Computed values

According to r2SCAN meta-GGA, Ir2OsO6 in Pbcn has a shear strain corresponding to the ideal shear strength of 22 % and an ideal strength τ_max for (001)[100] shear of 26.9 GPa.